With r²SCAN, we obtain for α-ruthenium tetraphosphide (remark: without LO-TO splitting) a highest Γ-point phonon frequency of 523 cm⁻¹.